Simulation summary

compound	case	theory	remark	result
amorphous HfO2 with 6.7 OH per nm²	reaction C2H5S* + H2O → EtSH + OH* at a full inhibitor layer of ethanethiol (bound by EtSH + OH* → C2H5S* + H2O; 3.3 per nm²), 1.19 nm² cell, gas at 10 Pa	transition-state theory on HSE06-D3(BJ)//r²SCAN+rVV10	r2SCAN+rVV10 missed its lab check on layers' densities and losses; one patch of a glass that a learned potential made; the reference surface relaxed to a lower form; the saddle may be that of another motion	log10 of the site-normalized net reaction rate in s⁻¹ at 150 °C, with competing channels neglected -1.0; log10 of the site-normalized net reaction rate in s⁻¹ at 250 °C, with competing channels neglected -0.8; log10 of the site-normalized net reaction rate in s⁻¹ at 350 °C, with competing channels neglected -0.7; log10 of the site-normalized net reaction rate in s⁻¹ at 450 °C, with competing channels neglected -0.6
SiOCH, modeled as methylated amorphous SiO2 with 2.8 Si-CH3 and 1.4 OH per nm²	reaction Co(CO)3(NO) → Co(CO)2(NO)* + CO at a full inhibitor layer of (dimethylamino)trimethylsilane (bound by SiMe3(NMe2) + H* → SiC3H9* + C2H7N; 0.7 per nm²), 1.45 nm² periodic slab, gas held at 10 Pa	transition-state theory on optB88-vdW//r²SCAN+rVV10	not checked against measurements; from a constrained structure, not a true saddle; one patch of a glass that a learned potential made; the slab may have a lower form; with estimated vibrations	log10 of the site-normalized net reaction rate in s⁻¹ at 150 °C, with competing channels neglected -8.0; log10 of the site-normalized net reaction rate in s⁻¹ at 250 °C, with competing channels neglected -6.4; log10 of the site-normalized net reaction rate in s⁻¹ at 350 °C, with competing channels neglected -5.3